{"formula": "RuAl(110) with 4.0 F per nm² on its terrace", "case": "etch step *AlF + *F → AlF2(g) (the Al is an adatom, and takes F from the terrace), 1.00 nm² cell", "xc": "rev-vdW-DF2//r2SCAN+rVV10", "remark": "not checked against measurements; a higher saddle may lie on the way; its electronic state is in doubt; r2SCAN+rVV10's magnetism here may be an artefact; the open-shell product is less sure", "effective activation energy Ea,eff (largest uphill climb from any state to a later one, desorption included) [eV]": 3.23}
{"formula": "clean (110)-oriented NiAl surface", "case": "C atom (bonded to 3 H and Al; one of 2 alike) of intact adsorbed AlMe3, coverage = 1.08/nm2", "xc": "RPBE ΔSCF on r2SCAN+rVV10 geometries", "remark": "not checked against measurements", "C 1s core-level shift (CLS) referenced to C coordinated by 3 H and Al in the free AlMe3 molecule, aligned to the vacuum level by adding the adsorbate-free surface's work function [eV]": -1.98}
{"formula": "sinoite (Si2N2O)", "case": "substitutional Al on the Si site, total magnetization (μB): 1 for q = 0, 0 for q = -1", "xc": "HISS", "remark": "such values missed their lab check", "relaxation energy in charge state 0, from the equilibrium geometry of charge state -1 [eV]": 1.04, "Huang–Rhys factor in charge state 0, starting from the geometry of charge state -1": 14, "effective vibrational energy ħΩ of the charge 0 state along the 0/-1 configuration coordinate [meV]": 63, "relaxation energy in charge state -1, from the equilibrium geometry of charge state 0 [eV]": 1.24, "Huang–Rhys factor in charge state -1, starting from the geometry of charge state 0": 16, "effective vibrational energy ħΩ of the charge -1 state along the 0/-1 configuration coordinate [meV]": 72}
{"formula": "amorphous 3:1:2 indium-gallium-zinc oxide", "case": "O atom (neighbours Zn at 1.99 Å (which has 5 O), In at 2.06 Å (5 O), In at 2.19 Å (6 O); 2.74 Å from the defect) at interstitial H (charge -1; as H on metal; nearest metals Ga at 1.6 Å, In at 2.2 Å, Zn at 3.2 Å, Zn at 3.3 Å and Zn at 3.3 Å)", "xc": "r²SCAN", "remark": "not checked against measurements; a learned potential made the glass; usually not the lowest form at this charge; without the cell's charged background, about 0.2 eV higher per unit of positive charge; with the core hole its sign may differ", "initial-state ΔBE(O 1s) vs. the O mean in the defect-free film [eV]": -0.60, "defect-induced initial-state shift in the O 1s binding energy of the same atom [eV]": -0.53}